Calculated properties

r2SCAN meta-GGA predicts that Sr3Pt2O7 (Cmc2_1) has a D_calc of 7.87 g/cm^3, a formation energy ΔEcp relative to the most competing phases of 30 meV/atom and a cohesive energy of 4.98 eV/atom.

r2SCANh gives RbMgAlH6 (P3m1) a calculated direct band gap of 3.93 eV, a calculated Eg^SOC of 3.87 eV, a D_calc of 1.50 g/cm^3 and a formation energy ΔEcp relative to the most competing phases of 111 meV/atom.

r2SCAN meta-GGA predicts that Pd4Hg2SbTe2 (P6_3/mmc) has a net magnetization of 0.00 Bohr magnetons per atom.

DFT-LDA predicts that Mg5Rh2Pd (Immm) has a net magnetization of 0.00 Bohr magnetons per atom.